Calculated properties

Compound & Symmetry & Case & Method & Remark & Thermoelectric power (TEP) at room temperature with doping of 1e+18 per cubic centimetre [μV/K] & Thermoelectric power (TEP) at room temperature with doping of 1e+19 per cubic centimetre [μV/K] & Thermoelectric power (TEP) at room temperature with doping of 1e+20 per cubic centimetre [μV/K] & Thermoelectric power (TEP) at room temperature with doping of 1e+21 per cubic centimetre [μV/K] \\
\hline
Mg$_4$Se$_3$S & Pmn2$_1$, No. 31 & hole transport & HSE06 + spin-orbit coupling & - & 560 & 365 & 192 & 64 \\
dolomite CaMg(CO$_3$)$_2$ & R$\bar{3}$, No. 148 & hole transport & HSE06 + spin-orbit coupling & The holes are so heavy that they may hop rather than move in bands, which the calculation assumes & 845 & 646 & 448 & 247 \\
Sr$_3$Ga$_4$O$_9$ (strontium gallium oxide) & P$\bar{1}$, No. 2 & hole transport & HSE06 + spin-orbit coupling & The holes are so heavy that they may hop rather than move in bands, which the calculation assumes & 726 & 528 & 328 & 120 \\
Y$_4$N$_2$SeS$_2$ & C2/m, No. 12 & hole transport & r2SCAN + spin-orbit coupling & - & 494 & 299 & 128 & 30 \\
Ga2S3 & Cm & electrons & HSE06 + spin-orbit coupling & - & -368 & -185 & -99 & -35 \\
AsS2 & P-1 & holes & r2SCAN + spin-orbit coupling & - & 633 & 435 & 244 & 86 \\
Bi2MgPtO6 & P21/c & holes & r2SCAN + spin-orbit coupling & - & 668 & 470 & 279 & 115 \\
AgMgInSe$_3$ (silver magnesium indium selenide) & Cm, No. 8 & hole transport & HSE06 + spin-orbit coupling & - & 580 & 382 & 185 & 37 \\